Calculated properties

Formula, Symmetry, Functional, Remark, Static dielectric constant κ
ordered HfSn₀.₅Si₀.₅O₄, I4̄m2, r2SCAN, doubtful: two programs disagree under PBEsol, 39.6